Computed values

Compound, Space group, Case, Theory, Result
AcBN₂, P1̄, -, DFT-r2SCAN, magnetic moment 0.00 μB per atom
pseudobrookite Sc₂TiO₅, -, temperature: 300, "Boltzmann equation in PET-MAD, on a structure that the potential relaxed and DFT didn't", share of the lattice thermal conductivity that is tunnelling between modes at 300 K by the Boltzmann equation in a learned potential 10.95 %; share of the heat-carrying phonons' scattering that is by four-phonon collisions at 300 K by the Boltzmann equation in a learned potential 13.2 %; free path beyond which half of the heat is carried at 300 K by the Boltzmann equation in a learned potential 22.7 nm; lattice thermal conductivity along a at 300 K by the Boltzmann equation in a learned potential 8.68 W/(m K); lattice thermal conductivity along b at 300 K by the Boltzmann equation in a learned potential 6.13 W/(m K); lattice thermal conductivity along c at 300 K by the Boltzmann equation in a learned potential 6.01 W/(m K)
Ca₂LaN, P4/nmm, -, DFT-r2SCAN, magnetic moment 0.13 μB per atom
Nb₉O₂₁(AsO₄), C2, (110)-oriented surface, DFT-r2SCAN, surface energy 0.90 J/m²
Ca₄Nb₂O₉, P2₁/c, -, DFT-HSE06, calculated least direct gap 5.07 eV; calculated band gap with spin-orbit coupling 5.03 eV; density 4.25 g/cm³; energy above competing phases -37 meV/atom
CaCu₂Au₄, I4/mmm, -, "the bands' velocities (r²SCAN, with PBEsol's spin-orbit correction)", plasma energy in r2SCAN 5.51 eV
Mg₃UN₄, Cmmm, -, DFT-r2SCAN, formation energy -1.25 eV per atom
Zr₂BN, Cmcm, -, linear response in r²SCAN, electron-phonon coupling λ 0.43
CuSb, P6₃/mmc, -, DFT-r2SCAN, resistivity at 300 K of a square wire 8 nm wide in r2SCAN 23.1 μΩ cm
Nb₄Pd₅(310) slab, I4/mmm, -, DFT-r2SCAN, work function 4.06 eV
Sc₄SiTe₃(101̄) slab, P2/c, -, r²SCAN+rVV10, surface energy 0.69 J/m²
HfSiS, P4/nmm, -, DFT-r2SCAN, shear modulus 100 GPa; Young's modulus 242 GPa